Calculated properties

[r²SCAN] monoclinic Ba₃Au₂Si₄ (No. 12): elastic constant C44 = 33.9 GPa, elastic constant C55 = 38.7 GPa, elastic constant C66 = 34.7 GPa, elastic constant C15 = -4.1 GPa, elastic constant C25 = -7.7 GPa, elastic constant C35 = -9.6 GPa
[r²SCAN+U] monoclinic GaV₃O₈ (No. 8): elastic shear modulus = 62.3 GPa, E = 164 GPa, Poisson's coefficient ν = 0.32, calculated density = 4.26 g cm⁻³, bulk modulus B = 144 GPa, universal anisotropy index A^U = 0.27
[r²SCAN] Sc3Mg3PdAu2 (P-62m): L* value = 81, a* = -1, CIELAB b* = 7, chroma C* = 7
[r²SCAN+U+rVV10] monoclinic TlMnInBr₄ (No. 11): mean Mn spin magnetic moment including the spin polarization it induces = 5 Bohr magnetons
[r²SCAN shifted to the HSE06 gap] tetragonal Li₂BeSiSe₄ (No. 82): index of refraction at 589 nm for light polarized perpendicular to the c-axis = 2.36, c-axis refractive index at 589 nm = 2.38
[r²SCAN+rVV10] triclinic C₇H₉NO₄S (No. 2): CBM effective mass = 3.50 m₀
[r²SCAN] Ti4Ru5Al (P4/mmm) (remark: metallic, and in good metals electrons carry most of the heat): bulk modulus divided by modulus of rigidity = 1.94, P-wave velocity V_P = 6.75 km s⁻¹, shear-wave speed c_s = 3.73 km s⁻¹, average acoustic velocity = 4.15 km s⁻¹, Debye temperature T_D = 511 K, κ_L,min = 1.3 W/m-K
[r²SCAN] monoclinic Cu₂S (No. 4): reflectance at 450 nm = 34 %, reflectance at 550 nm = 33 %, reflectance at 633 nm = 34 %, reflectance at 650 nm = 34 %
[r²SCAN] orthorhombic Hf₂Zn₃ (No. 63): bandwidth of hyperbolic dispersion = 0.00 eV, average imaginary part of the interband relative permittivity (800–2500 nm) = 29
[r²SCAN] triclinic SrCa₂CuF₈ (No. 2): spontaneous magnetization = 0.070 T
[r²SCAN] orthorhombic Sr₂Rh₃ (No. 64): ε″ (interband, 3 eV) = 13, ε″ (interband, 5 eV) = 4.9
[HSE06] triclinic BaAgPdF₆ (No. 1): calculated E_g (direct) = 2.81 eV
[r²SCAN+rVV10] monoclinic Rb₂CeY₂S₆ (No. 12): average net Bader charge per Rb atom = 0.82 e, average net Bader charge per Ce atom = 1.98 e, average net Bader charge per Y atom = 2.03 e, average net Bader charge per S atom = -1.28 e
[r²SCAN+rVV10 shifted to the HSE06 gap] orthorhombic Na₂Si₂Se₅ (No. 63): optical absorption edge at 1 μm⁻¹ (direct transitions only) = 3.74 eV, calculated absorption onset relative to the band gap = 0.24 eV, optical absorption edge at 10 μm⁻¹ (direct transitions only) = 4.17 eV, α_dir(589 nm) = 0.00 per μm, η_max of an ideal 0.5 μm thick solar cell (direct transitions only) = 0.5 %
[r²SCAN shifted to the HSE06 gap] monoclinic Gd(SO₃)F (No. 11): refractive index at 589 nm for light polarized almost perpendicular to the bc plane = 1.54, b-axis refractive index at 589 nm = 1.63, refractive index at 589 nm at 6° to the c axis = 1.67
[r²SCAN+rVV10] triclinic Tc₃Te₄Cl (No. 2): minimum Tc–Cl interatomic distance = 2.40 Å, shortest Tc–Tc distance = 2.64 Å, minimum Tc–Te interatomic distance = 2.67 Å
[r²SCAN] HfZr2Cu4Si4 (Immm): minimum Cu–Si interatomic distance = 2.33 Å, minimum Hf–Si interatomic distance = 2.77 Å, minimum Zr–Si interatomic distance = 2.83 Å
[r²SCAN] tetragonal Sr₈Rh₃RuO₁₆ (No. 82): bulk modulus K = 137 GPa
[r²SCAN] orthorhombic Ru₆Al₅As (No. 71): ε″ (interband, 3 eV) = 15, ε″ (interband, 5 eV) = 5.9
[r²SCAN] orthorhombic La₂Ga₃Al₂ (No. 63): ε″ (interband, 0.5 eV) = 69, ε″ (interband, 0.75 eV) = 49, ε″ (interband, 1 eV) = 36, ε″ (interband, 1.25 eV) = 32, ε″ (interband, 1.5 eV) = 29, ε″ (interband, 2 eV) = 25
[r²SCAN] tetragonal CoRuSi (No. 129): occupation n_3d per Co atom = 7.9, DOS-weighted average of E − E_F over occupied Co 3d states = -2.42 eV, occupation n_4d per Ru atom = 7.4, DOS-weighted average of E − E_F over occupied Ru 4d states = -2.80 eV, occupation n_3p per Si atom = 2.8, DOS-weighted average of E − E_F over occupied Si 3p states = -4.53 eV
[r²SCAN] tetragonal HfCo₂Al₅ (No. 139): slope of ln(magnetic moment) vs. ln(volume) = 7.30, bulk modulus B = 137 GPa
[r²SCAN] orthorhombic La₂CuN (No. 63): bandwidth of hyperbolic dispersion = 0.00 eV, average imaginary part of the interband relative permittivity (800–2500 nm) = 28
[r²SCAN] NiIn3Sn (C2/m): L* value = 88, a* = 1, CIELAB b* = 0.00, chroma C* = 1